First-principles data

Within PBE, GaAlNAs (P3m1) is found to have a formation energy of -0.23 eV/atom.